First-principles data

PBE predicts that SrZrO3 (strontium zirconium oxide) in Pnma has a lattice constant a of 5.882 Å, a lattice constant b of 8.264 Å, a lattice constant c of 5.830 Å, a density of 5.317 g/cm³, a mean distance to the nearest neighbour of 2.199 Å and a shortest distance between two atoms of 2.114 Å. Measurements on it find a = 4.1 Å (perovskite, on the paper's own axes) and a density of 5.52 g/cm³ (theoretical (X-ray) density, alternative report).

HSE06 gives HfSnSe2S2 in P1 (remark: doubtful: it includes the strain energy of another functional's geometry) an energy of mixing from HfSnS4 and HfSnSe4 in the Pc structure of 16.55 meV/atom.

PBEsol gives the (0 1 0) VMoGe4 surface in P21/m (6.9 Å film) a density of states within about 0.2 eV of the Fermi level of 0.735 states/eV per atom.

PBE predicts that the (0 1 0) surface of HfZrO4 (hafnium zirconate) in Pmmn (7.2 Å film) has an electron affinity of 2.37 eV.

PBE+D3(BJ) predicts that a neutral Ge-on-Si antisite (Ge_Si) in Ge3Si3N8 in R3 (28-atom cell, from the pure elements) (remark: doubtful: it includes the strain energy of another functional's geometry) has a formation energy of 2.31 eV.

PBEsol predicts that the (100) surface of HgGeSe2 in Pmn21 (3.9 Å film) has a surface energy of 0.22 J/m2.

r²SCAN predicts that an Ag atom occupying a Cd lattice site (Ag_Cd) in CdAl2Te4 in I41/amd (1 in 4) has a substitution energy of 1.17 eV.

SevenNet-l3i5 (machine-learned potential) gives RuNiSi4 in P4/mmm (remark: doubtful: it relaxed to a cell whose proportions differ from the given one's by over 8%) a lowest optical phonon at the zone centre (negative if imaginary) of 144.3 cm⁻¹.